crystal, system, functional, remark, result
(101)-oriented alpha-cristobalite SiO2 with a silanol number of 4.9 OH/nm2 (all single silanols), "reaction O-H* + NbF5 → O-NbF4* + HF (first ligand exchange), computational cell spanning 1.63 nm^2", HSE06-D3(BJ)//r2SCAN+rVV10 with a ωB97M-V cluster correction, "r2SCAN+rVV10 missed its lab check on barriers; the path ends above the lowest product, and the step's own rise may be far lower", "overall barrier for reaction and desorption, taken as the largest uphill energy difference from any earlier to any later state 1.11 eV"
N out-diffusion at the stepped Rh(211) surface, "weakest-bound of 7 N adatoms per supercell (9.9 atoms/nm²), from its preferred site 2.15 to 4.3 Å below the surface to its preferred subsurface site in the top 2.15 Å, others still adsorbed", RPBE on rescaled rev-vdW-DF2 geometries, "not checked against measurements; metastable, as a structure with another adatom moved lies lower; a whole plane shifted sideways, so it may depend on the slab's size", "effective barrier for the overall process, ZPE not included 0.79 eV"
"hydroxylated α-Al2O3 substrate, (0001) face, bridging OH site density 15.3 nm⁻²", "reaction O-H* + TaCl5 → O-TaCl4* + HCl (first ligand exchange), 1.37 nm² simulation cell", ωB97M-V//r2SCAN+rVV10, "r2SCAN+rVV10 missed its lab check on barriers; a lower path may exist; the path ends above the lowest product, and the step's own rise may be far lower", "energetic span of the reaction path, desorption included (largest rise from any state to a later one) 0.92 eV"